Calculated properties

| compound | space group | method | formation enthalpy [eV per atom] | measured |
|---|---|---|---|---|
| tungstic oxide (WO₃) | P6/m | PBEsol | -2.20 | WO3 (P21/c): formation enthalpy -842.91 kJ/mol (single crystal, 298.15 K, bomb calorimetry) |
| B6 Ba6 Ca1 O18 Zr1 | R-3 | r²SCAN+rVV10 | -3.16 | - |
| Ni5 Pt4 Ru1 | Cmmm | r²SCAN | -0.06 | - |
| cation-ordered orthorhombic zinc titanium nitride | - | HSE06 | -0.97 | - |
| δ-BIBO | - | HSE06 | -2.20 | - |
| Al1 Cl4 I1 K2 | Pbcm | r²SCAN+rVV10 | -1.95 | - |
| V2ZnAl2C | P63/mmc | r²SCAN+rVV10 | -0.34 | - |
| Mo3 Nb2 O14 | Imm2 | r²SCAN+rVV10 | -2.37 | - |
| N4 Sc1 Ti5 | Fddd | PBEsol | -1.68 | - |
| Co18 Fe6 Na3 P14 Si1 | Cmm2 | r²SCAN | -0.40 | - |
| O14 P2 Sb3 Sc1 | R-3m | r²SCAN+rVV10 | -2.17 | - |
| Ca3 Mo1 O6 | P2₁/c | r²SCAN+rVV10 | -2.99 | - |
| CrB-type zirconium monosilicide | - | r²SCAN | -0.98 | ZrSi (orthorhombic): formation enthalpy -35.4 kcal/mol |
| Ag2 Rb1 S1 Se3 V1 | P1 | r²SCAN | -0.74 | - |
| Ge5 P6 Sn2 Zn3 | I-43m | r²SCAN | -0.20 | - |
| Ir1 Sb1 Sn1 | F-43m | r²SCAN | -0.23 | - |
| ZrNb4Si2Sb | I4/mcm | r²SCAN | -0.64 | - |
| Hf2 O12 Rb4 Sn2 Zr1 | P-3m1 | r²SCAN | -2.60 | - |
| Cd5 Hg5 S8 Te2 | Pmc2₁ | r²SCAN+rVV10 | -0.47 | - |
| C3 Sb1 Sn1 Ta2 Zr2 | R3m | r²SCAN+rVV10 | -0.65 | - |
| K2 Nb1 O6 Ta1 | Cm | r²SCAN | -2.85 | - |
| Cu1 Gd1 K1 O6 W1 | P2₁/m | HSE06 | -2.23 | - |
| Co1 Li2 N1 | P-3m1 | r²SCAN | -0.38 | - |
| marshite (cuprous iodide) | - | r²SCAN+rVV10 | -0.17 | formation enthalpy -67.8 kJ/mol, or -0.351 eV/atom (marshite, 298 K) |
| Rb1 S7 Te1 Tm5 | Cm | r²SCAN+rVV10 | -2.25 | - |
| thortveitite-type indium pyrosilicate | - | r²SCAN | -2.51 | - |
| Cl4 H1 In5 O6 | P2₁/m | optB86b-vdW | -1.50 | - |
| Ga2 K1 Mo6 N9 | P-6 | r²SCAN | -0.37 | - |
| B1 Ru2 | P-6m2 | r²SCAN | -0.17 | - |
| B3 Li1 Na1 Si1 | R-3m | r²SCAN | -0.18 | - |
| Co4 Sb2 Si1 | P6₃/mmc | r²SCAN | -0.08 | - |
| LiNi4Ga3Rh4O16 | P-4m2 | r²SCAN | -1.37 | - |